DFT results

Within r2SCAN with HSE06 band edges, Zn on the Pb site in antiferroelectric lead zirconate (4-fold oxygen-coordinated 4g site, mean bond distance 2.50 Å, atomic chemical potentials fixed at their elemental reference values) (remark: not checked against measurements) is found to have a defect formation energy E^f for a mid-gap Fermi level of 0.50 eV and a favoured charge state with the Fermi energy at the middle of the band gap of 0.00 e.
Cr on the Si site in sinoite (disilicon dinitride oxide) (charge -2, spin 2, about C1 symmetry, nucleus: N with 2 Si at 1.65 Å and 1 Cr at 2.02 Å, 2.02 Å from the atom with the most spin) was studied in DD-PBE0 on HSE06 geometries, where its a_iso(¹⁴N) equals -2.89 MHz, its ¹⁴N dipolar HFCC A_dip (A∥ = A_iso + 2A_dip) equals 0.24 MHz, its ¹⁴N NQCC equals -1.39 MHz and its Voronoi atomic spin population ρ equals 0.043 electrons.